First-principles data

an antiparallel bilayer of PtSe2 on HfSe2 midway between AbC AcB and AbC BaC stacking, sites lettered from the bottom, anions in capitals, strained to a common lattice; optB86b-vdW (remark: not checked against measurements; sensitive to the choice of valence shells); energy referenced to the AbC AcB stacking order: 24.06 meV per unit cell; perpendicular distance between facing atomic planes of neighbouring layers: 3.146 Å
double-layer SnS$_2$ with a 180° interlayer rotation and atomic planes stacked AbC CbA from bottom to top, atomic planes listed from the bottom, A/B/C for anions and a/b/c for cations; r2SCAN+rVV10 (remark: not checked against measurements); energy referenced to the AbC AcB stacking order: 73.61 meV per unit cell; perpendicular distance between facing atomic planes of neighbouring layers: 3.786 Å
two-layer ZrSe$_2$ in antiparallel alignment with one layer translated half the way from AbC AcB to AbC BaC stacking, anion sites in capitals, lowest plane first, at a biaxial strain of -4%; optB86b-vdW (remark: not checked against measurements; rough, as the gap is nearly or fully closed; sensitive to the choice of valence shells); energy referenced to the AbC AcB stacking order: 11.98 meV per unit cell; perpendicular distance between facing atomic planes of neighbouring layers: 3.135 Å
antiparallel bilayer of PtSe2 on ZrS2 in AbC CbA stacking, stacking sequence read from the bottom up, capital letters denote anions, lattice-matched by strain; HSE06-D3(BJ) on r2SCAN+rVV10 geometries (remark: not checked against measurements; sensitive to the layer spacing, which this method didn't relax); energy referenced to the AbC AcB stacking order: 128.71 meV per unit cell
an antiparallel bilayer of HfS2 midway between AbC AcB and AbC BaC stacking, sites lettered from the bottom, anions in capitals; HSE06-D3(BJ) on r2SCAN+rVV10 geometries (remark: not checked against measurements; sensitive to the layer spacing, which this method didn't relax); energy referenced to the AbC AcB stacking order: 18.30 meV per unit cell
double-layer HfSe$_2$ with a 180° interlayer rotation and atomic planes stacked AbC CbA from bottom to top, anion sites in capitals, lowest plane first, at a biaxial strain of -4%; rev-vdW-DF2 (remark: not checked against measurements; rough, as the gap is nearly or fully closed; sensitive to the choice of valence shells); energy referenced to the AbC AcB stacking order: 64.08 meV per unit cell; perpendicular distance between facing atomic planes of neighbouring layers: 3.571 Å
anti-aligned SnS$_2$-on-ZrS$_2$ bilayer in the AbC BaC registry, stacking sequence read from the bottom up, capital letters denote anions, lattice-matched by strain; rev-vdW-DF2 (remark: not checked against measurements; sensitive to the choice of valence shells); energy referenced to the AbC AcB stacking order: 14.19 meV per unit cell; perpendicular distance between facing atomic planes of neighbouring layers: 3.013 Å
antiparallel bilayer of PtSe2 on SnS2 midway between AbC AcB and AbC BaC stacking, stacking sequence read from the bottom up, capital letters denote anions, lattice-matched by strain; LDA (remark: not checked against measurements; rough, as the gap is nearly or fully closed); energy referenced to the AbC AcB stacking order: 28.40 meV per unit cell; perpendicular distance between facing atomic planes of neighbouring layers: 2.917 Å; potential step ΔV (upper minus lower vacuum): 2.9 mV
an antiparallel bilayer of PtS2 in AbC CbA stacking, at -4% biaxial strain, sites lettered from the bottom, anions in capitals; HSE06-D3(BJ) on r2SCAN+rVV10 geometries (remark: not checked against measurements; sensitive to the layer spacing, which this method didn't relax); energy referenced to the AbC AcB stacking order: 135.46 meV per unit cell
double-layer PtSe$_2$ with a 180° interlayer rotation and atomic planes stacked AbC CbA from bottom to top, atomic planes listed from the bottom, A/B/C for anions and a/b/c for cations; rev-vdW-DF2 (remark: not checked against measurements; sensitive to the choice of valence shells); energy referenced to the AbC AcB stacking order: 128.29 meV per unit cell; perpendicular distance between facing atomic planes of neighbouring layers: 3.743 Å
an antiparallel bilayer of PtS2 on HfS2 in AbC BaC stacking, sites lettered from the bottom, anions in capitals, strained to a common lattice; HSE06-D3(BJ) on r2SCAN+rVV10 geometries (remark: not checked against measurements; sensitive to the layer spacing, which this method didn't relax); energy referenced to the AbC AcB stacking order: 9.39 meV per unit cell
antiparallel bilayer of SnSe2 on HfSe2 in AbC CbA stacking, stacking sequence read from the bottom up, capital letters denote anions, lattice-matched by strain; optB86b-vdW (remark: not checked against measurements; sensitive to the choice of valence shells); energy referenced to the AbC AcB stacking order: 78.17 meV per unit cell; perpendicular distance between facing atomic planes of neighbouring layers: 3.656 Å